{"formula": "AsIn3S2", "sg": "Immm, orthorhombic", "xc": "optPBE-vdW", "density of states within about 0.4 eV of the Fermi level [states/eV per atom]": 0.259}
{"formula": "ordered Hf0.5Ti0.5MoN", "sg": "Pm, monoclinic", "xc": "PBEsol", "density of states within about 0.4 eV of the Fermi level [states/eV per atom]": 0.458}
{"formula": "C5Hf5NTi", "sg": "P2/m, monoclinic", "case": "neutral C_{i}, 24-atom cell", "xc": "r2SCAN+SOC", "density of states within about 0.4 eV of the Fermi level [states/eV per atom]": 0.170}
{"formula": "C3Mo2Ti2", "sg": "R-3m, rhombohedral", "xc": "PBEsol", "density of states within about 0.4 eV of the Fermi level [states/eV per atom]": 0.334}
{"formula": "W2C", "sg": "P-31m", "case": "Pb substituting for W, 1 in 18", "xc": "r2SCAN+SOC", "density of states within about 0.4 eV of the Fermi level [states/eV per atom]": 0.475}
{"formula": "HfN7Ti2Zr4", "sg": "R3m, rhombohedral", "case": "C_{N} (site 2 of 7), 4.76% C", "xc": "HISS", "density of states within about 0.4 eV of the Fermi level [states/eV per atom]": 0.288}
{"formula": "Pt2Si", "sg": "P31m, trigonal", "case": "Sn_{Pt} (11-fold site), 1 in 18", "xc": "HSE06", "density of states within about 0.4 eV of the Fermi level [states/eV per atom]": 0.192}
{"formula": "ordered Sn0.6Ge0.4", "sg": "Cm, monoclinic", "case": "neutral V_{Sn} (site 2 of 6), 30-atom cell", "xc": "PBEsol", "density of states within about 0.4 eV of the Fermi level [states/eV per atom]": 0.303}
{"formula": "C2Hf3MoSi2", "sg": "P3m1, trigonal", "case": "neutral V_{Si} (next to 3 Hf and 3 Mo), 32-atom cell", "xc": "PBEsol", "density of states within about 0.4 eV of the Fermi level [states/eV per atom]": 0.361}
{"formula": "VNi2Zn", "sg": "P4/mmm", "xc": "PBEsol", "density of states within about 0.4 eV of the Fermi level [states/eV per atom]": 0.706}
{"formula": "Ni3In7", "sg": "Im-3m", "case": "neutral In vacancy (4-fold site), 40-atom cell", "xc": "PBEsol", "density of states within about 0.4 eV of the Fermi level [states/eV per atom]": 0.379}
{"formula": "AsSi5Y8", "sg": "I-4, tetragonal", "xc": "r2SCAN", "density of states within about 0.4 eV of the Fermi level [states/eV per atom]": 0.580}
{"formula": "AlCu3S4", "sg": "I-42m, tetragonal", "xc": "HSE06", "density of states within about 0.4 eV of the Fermi level [states/eV per atom]": 0.506}
{"formula": "Au3Ba2Ga4Ge", "sg": "P-4m2, tetragonal", "xc": "HSE06", "density of states within about 0.4 eV of the Fermi level [states/eV per atom]": 0.427}
{"formula": "4H-NbSe2", "sg": "P-6m2", "case": "Na substituting for Nb (site 1 of 3), 1 in 16", "xc": "rVV10", "remark": "doubtful: the cells may differ in a second way, such as a distortion that only some of them made, so their differences needn't come from the stated change", "density of states within about 0.4 eV of the Fermi level [states/eV per atom]": 0.698}
{"formula": "RuY8", "sg": "P-62m, hexagonal", "xc": "vdW-DF-cx", "density of states within about 0.4 eV of the Fermi level [states/eV per atom]": 1.300}
{"formula": "ZrTi3CrC5", "sg": "R3m", "case": "neutral Ti-on-Cr antisite, 40-atom cell", "xc": "PBEsol", "density of states within about 0.4 eV of the Fermi level [states/eV per atom]": 0.290, "spin polarisation near the Fermi level [%]": -0.01, "net spin moment of the cell [μB]": 1.35, "largest spin moment on one atom [μB]": 0.386}
{"formula": "AgO6PdPt2", "sg": "Cmmm, orthorhombic", "xc": "rSCAN", "density of states within about 0.4 eV of the Fermi level [states/eV per atom]": 0.346}
{"formula": "FrGaP", "sg": "Immm, orthorhombic", "xc": "PBEsol", "density of states within about 0.4 eV of the Fermi level [states/eV per atom]": 0.227}
{"formula": "beta-Nb2C", "sg": "P-31m", "case": "Si substituting for Nb, 1 in 18", "xc": "vdW-DF3-opt2", "density of states within about 0.4 eV of the Fermi level [states/eV per atom]": 0.458}
{"formula": "Hf2Mo3Si", "sg": "P63/mmc", "xc": "PBEsol", "density of states within about 0.4 eV of the Fermi level [states/eV per atom]": 0.696}
{"formula": "AuNi6Zn5", "sg": "P2/m, monoclinic", "case": "neutral V_{Zn} (next to 2 Au, 8 Ni and 2 Zn), 24-atom cell", "xc": "HISS", "density of states within about 0.4 eV of the Fermi level [states/eV per atom]": 0.258}
{"formula": "Mg3TiRh4", "sg": "R-3m", "case": "neutral Mg vacancy (next to 6 Mg and 8 Rh), 32-atom cell", "xc": "r2SCAN+rVV10", "density of states within about 0.4 eV of the Fermi level [states/eV per atom]": 0.435}
{"formula": "Ta2W9Mo", "sg": "P-3m1", "xc": "SOGGA", "density of states within about 0.4 eV of the Fermi level [states/eV per atom]": 0.400}